Calculated properties

At the CCSD(T)//ωB97X-D3(BJ) level, the gas-phase dissociative electron attachment e⁻ + Pt(allyl)2 → Pt(allyl) + allyl⁻ (remark: not checked against measurements) shows a thermochemical threshold at 0 K of 3.63 eV. According to CCSD(T)//ωB97X-D3(BJ), the gas-phase dissociative electron attachment e⁻ + InPhCl2 → InPhCl⁻ + Cl (remark: not checked against measurements) has a thermochemical threshold at 0 K of 1.46 eV. At the PBE0-D3(BJ)//ωB97X-D3(BJ) level, the gas-phase dissociative ionization e⁻ + SbH2(NEt2) → SbH2 + NEt2⁺ (rearranged) + 2 e⁻ (remark: not checked against measurements) shows a thermochemical threshold at 0 K of 7.05 eV. At the ωB97M-V//ωB97X-D3(BJ) level, the gas-phase DEA channel AsCl2(NiPr2) + e⁻ → AsCl2⁻ + NiPr2 (remark: not checked against measurements; a ground state's spin is unsure) shows a thermochemical threshold at 0 K of 0.78 eV. At the CCSD(T)//ωB97X-D3(BJ) level, the gas-phase dissociative ionization e⁻ + HNsBu2 → NsBu2⁺ (rearranged) + H + 2 e⁻ (parent molecule: di-sec-butylamine) shows a thermochemical threshold at 0 K of 8.51 eV. According to CCSD(T)//ωB97X-D3(BJ), the gas-phase dissociative electron attachment e⁻ + MoCpCl2 → MoCl2⁻ + Cp (remark: not checked against measurements) has a thermochemical threshold at 0 K of 1.50 eV. According to B2GP-PLYP-D3(BJ)//ωB97X-D3(BJ), the gas-phase dissociative ionization e⁻ + Te(tBu)Cl → TeCl + tBu⁺ + 2 e⁻ (remark: not checked against measurements) has a thermochemical threshold at 0 K of 8.80 eV. At the CCSD(T)//ωB97X-D3(BJ) level, the gas-phase dissociative electron attachment e⁻ + MnCp(NH2) → MnCp + NH2⁻ (remark: not checked against measurements) shows a thermochemical threshold at 0 K of 2.58 eV. According to PBE0-D3(BJ)//ωB97X-D3(BJ), the gas-phase dissociative ionization e⁻ + As(NEtMe)2(OH) → As(NEtMe)(OH)⁺ + NEtMe + 2 e⁻ (remark: not checked against measurements) has a thermochemical threshold at 0 K of 8.65 eV. At the PBE0-D3(BJ)//ωB97X-D3(BJ) level, the gas-phase ion-pair formation e⁻ + Y(OH)(OiPr)2 → Y(OH)(OiPr)⁺ + OiPr⁻ + e⁻ (remark: not checked against measurements) shows a thermochemical threshold at 0 K of 8.44 eV. According to CCSD(T)//ωB97X-D3(BJ), the gas-phase dissociative ionization e⁻ + AlCl3(PMe3) → AlCl3⁺ + PMe3 + 2 e⁻ (remark: not checked against measurements) has a thermochemical threshold at 0 K of 13.08 eV. According to CCSD(T)//ωB97X-D3(BJ), the gas-phase dissociative ionization e⁻ + AsH(OiPr)2 → As(OiPr)2⁺ + H + 2 e⁻ (remark: not checked against measurements) has a thermochemical threshold at 0 K of 9.50 eV. At the r2SCAN-D4//ωB97X-D3(BJ) level, the gas-phase dissociative electron attachment e⁻ + AlMe2(NC4H8) → AlMe2 + NC4H8⁻ (ligand: pyrrolidino) (remark: not checked against measurements) shows a thermochemical threshold at 0 K of 3.27 eV. According to PBE0-D3(BJ)//ωB97X-D3(BJ), the gas-phase dissociative ionization e⁻ + YCl2(SMe) → YCl2 + SMe⁺ (rearranged) + 2 e⁻ (remark: not checked against measurements) has a thermochemical threshold at 0 K of 11.69 eV. At the CCSD(T)//ωB97X-D3(BJ) level, the gas-phase dissociative electron attachment e⁻ + Mg(NHMe)(NEtMe) → Mg(NEtMe)⁻ + NHMe (remark: not checked against measurements) shows a thermochemical threshold at 0 K of 2.09 eV. At the PBE0-D3(BJ)//ωB97X-D3(BJ) level, the gas-phase ion-pair formation e⁻ + LaCp2(SH) → LaCp2⁺ + SH⁻ + e⁻ (remark: not checked against measurements) shows a thermochemical threshold at 0 K of 6.40 eV. According to PBE0-D3(BJ)//ωB97X-D3(BJ), the gas-phase ion-pair formation e⁻ + Zr(NHtBu)(OMe)3 → Zr(OMe)3⁻ + NHtBu⁺ (rearranged) + e⁻ (remark: not checked against measurements) has a thermochemical threshold at 0 K of 8.61 eV. At the ωB97M-V//ωB97X-D3(BJ) level, dissociative electron attachment to gas-phase MgCl(NiPr2) yielding Mg(NiPr2)⁻ + Cl (remark: not checked against measurements) shows a thermochemical threshold at 0 K of 3.97 eV. According to CCSD(T)//ωB97X-D3(BJ), the gas-phase dissociative ionization e⁻ + SnCl2(SMe2) → SnCl(SMe2)⁺ + Cl + 2 e⁻ (remark: not checked against measurements) has a thermochemical threshold at 0 K of 10.21 eV. At the B2GP-PLYP-D3(BJ)//ωB97X-D3(BJ) level, the gas-phase DEA reaction BCl2(NC4H8) + e⁻ → BCl(NC4H8) + Cl⁻ (ligand: pyrrolidino) (remark: not checked against measurements) shows a thermochemical threshold at 0 K of 1.64 eV. At the CCSD(T)//ωB97X-D3(BJ) level, the electron-induced dipolar dissociation of gaseous C2F5CH2OH into F⁻ and rearranged CF3CFCH2OH⁺ (parent molecule: 2,2,3,3,3-pentafluoro-1-propanol) (remark: not checked against measurements) shows a thermochemical threshold at 0 K of 10.02 eV. According to ωB97M-V//ωB97X-D3(BJ), the gas-phase ion-pair formation e⁻ + V(NHMe)4 → V(NHMe)3⁻ + NHMe⁺ (rearranged) + e⁻ (remark: not checked against measurements) has a thermochemical threshold at 0 K of 8.51 eV. At the r2SCAN-D4//ωB97X-D3(BJ) level, the gas-phase dissociative ionization e⁻ + Ru(NH2)(hfac)(CO)2 → Ru(hfac)(CO)2 + NH2⁺ + 2 e⁻ (hfac: hexafluoroacetylacetonato) (remark: not checked against measurements) shows a thermochemical threshold at 0 K of 13.31 eV. At the PBE0-D3(BJ)//ωB97X-D3(BJ) level, the gas-phase dissociative electron attachment e⁻ + SbCl2(OtBu) → SbCl(OtBu)⁻ + Cl (remark: not checked against measurements) shows a thermochemical threshold at 0 K of 2.03 eV. At the PBE0-D3(BJ)//ωB97X-D3(BJ) level, the gas-phase dissociative ionization e⁻ + SiI(NMe2)3 → SiI(NMe2)2 + NMe2⁺ (rearranged) + 2 e⁻ (remark: not checked against measurements) shows a thermochemical threshold at 0 K of 9.76 eV. At the B2GP-PLYP-D3(BJ)//ωB97X-D3(BJ) level, the gas-phase dissociative ionization e⁻ + ScH(tBu)2 → ScH(tBu)⁺ + tBu + 2 e⁻ (remark: not checked against measurements) shows a thermochemical threshold at 0 K of 8.23 eV. According to PBE0-D3(BJ)//ωB97X-D3(BJ), the gas-phase dissociative ionization e⁻ + Si(GeH3)(NMe2)3 → Si(NMe2)3 + GeH3⁺ + 2 e⁻ (remark: not checked against measurements) has a thermochemical threshold at 0 K of 11.14 eV. At the CCSD(T)//ωB97X-D3(BJ) level, the gas-phase dissociative ionization e⁻ + Sn(NHMe)(NEtMe) → Sn(NEtMe)⁺ + NHMe + 2 e⁻ (remark: not checked against measurements) shows a thermochemical threshold at 0 K of 9.07 eV. At the PBE0-D3(BJ)//ωB97X-D3(BJ) level, the gas-phase ion-pair formation e⁻ + As(NEt2)2(OH) → As(NEt2)(OH)⁻ + NEt2⁺ (rearranged) + e⁻ (remark: not checked against measurements) shows a thermochemical threshold at 0 K of 6.74 eV. According to CCSD(T)//ωB97X-D3(BJ), dissociative electron attachment to gas-phase MnI(CO)3 yielding Mn(CO)3⁻ + I (remark: not checked against measurements; some of this molecule's thresholds have a large triples correction; a ground state's spin is unsure) has a thermochemical threshold at 0 K of 1.97 eV. At the PBE0-D3(BJ)//ωB97X-D3(BJ) level, the gas-phase dissociative ionization e⁻ + Co(NH2)(iPr-amd) → Co(NH2)⁺ + iPr-amd + 2 e⁻ (iPr-amd: N,N'-diisopropylacetamidinato) (remark: not checked against measurements) shows a thermochemical threshold at 0 K of 11.12 eV. At the B2GP-PLYP-D3(BJ)//ωB97X-D3(BJ) level, the gas-phase dissociative ionization e⁻ + Pt(CO)3(py) → Pt(CO)3⁺ + pyridine + 2 e⁻ (py: pyridine) (remark: not checked against measurements) shows a thermochemical threshold at 0 K of 9.12 eV.